In-substituted TiO2 in the brookite phase (2 In replacing Ti, 1 O vacancy, 8-f.u. cell), lowest-energy configuration found, relaxed to zero stress, space group P-1
functional: r²SCAN+rVV10
remark: not checked against measurements; the brookite cell's phonons weren't tested
shortest crystallographic axis length: 5.437 Å
length of the intermediate cell axis: 5.725 Å
largest unit cell length: 9.599 Å
cell volume per formula unit: 37.14 Å^3
maximum atomic displacement from ideal positions: 1.22 Å

adsorbed In cluster of size n = 6 on Si(111) whose top Si atoms each carry one H, lowest-energy structure found, unreacted with the surface
functional: DFT (PBEsol)
remark: the same calculation in r2SCAN+rVV10 missed its lab check; a larger cell may hold a lower, longer shape; rests on an intact structure that is metastable against reacting with the surface; a cluster reacted with the surface in this method; the flat form may be barely stable, or a saddle
ΔE for detaching one adatom to infinite separation on the surface: 1.57 eV
fragmentation energy into adsorbed clusters of 4 and 2 atoms: 2.25 eV
fragmentation energy into adsorbed clusters of 3 and 3 atoms: 2.50 eV

short-circuited Ag(110)/wurtzite AlN(0001)/Ag(110) capacitor, monodomain ferroelectric 8 cation layers thick, fcc Ag strained to be commensurate with it, sharp interfaces, layers indexed from the interface where P points into the film
functional: r²SCAN+rVV10
remark: not checked against measurements; the electrode is strained by up to 7.0%; an electrode reconstructed
cation ⟨q_Bader⟩ in cation layer 1: 2.39 e
cation ⟨q_Bader⟩ in cation layer 2: 2.40 e
cation ⟨q_Bader⟩ in cation layer 3: 2.40 e
cation ⟨q_Bader⟩ in cation layer 4: 2.40 e
cation ⟨q_Bader⟩ in cation layer 5: 2.40 e
cation ⟨q_Bader⟩ in cation layer 6: 2.40 e

gas-phase reaction InH2(OEt) → InH2(OH) + C2H4
functional: transition-state theory on ωB97M-V//PBE0-D3(BJ)
remark: not checked against measurements
decadic logarithm of k∞ in s⁻¹ at a temperature of 200 °C: -14.7
decadic logarithm of k∞ in s⁻¹ at a temperature of 300 °C: -9.8
decadic logarithm of k∞ in s⁻¹ at a temperature of 400 °C: -6.3

[Co(CH2N5)(OH)(H2O)3] in water, trigonal bipyramidal, quartet, ligand bound by 1 ring N; ligand, in any protonation state: 5-aminotetrazolate
functional: B3LYP-D4/C-PCM with no outer waters
d(Co–N_ring): 2.046 Å
Co–OH bond length: 1.900 Å
shortest Co–O(water) distance: 2.082 Å
Co–H2O bond length (max): 2.300 Å

Co substituting for Al at the Σ3 (111)[1-10] symmetric tilt grain boundary in CsCl-type NiAl, 1.76 solute atoms per nm²
functional: DFT (r2SCAN)
min. Co-Ni interatomic distance, d_min: 2.32 Å
min. Co-Al interatomic distance, d_min: 2.81 Å
net atomic charge of the Co solute from Bader analysis: 0.13 e
expansion normal to the boundary relative to the clean boundary: 0.00 Å
moment on the Co solute atom: 1.94 μ_B

lutetium-doped Hf0.5Zr0.5O2 in the polar Pca2_1 phase, Lu on 12.5% of cation sites with compensating V_O on 3.12% of O sites, relaxed lattice parameters and positions (zero stress), one Hf14Zr14Lu4O62 SQS, no configurational averaging
functional: r²SCAN+rVV10
mean Born effective charge on Lu atoms: 3.87 e
mean Born effective charge on Hf atoms: 5.16 e
mean Born effective charge on Zr atoms: 5.28 e
mean Born effective charge on O atoms: -2.61 e

reactant complex of the gas-phase ligand exchange Ti(CH3)2Cp2 + AlH3 → TiH(CH3)Cp2 + AlH2(CH3), spin singlet
functional: PW6B95-D3(BJ)//ωB97X-D3(BJ)
remark: not checked against measurements
relative enthalpy ΔH at 298 K (isolated reactants taken as zero): -53.6 kJ/mol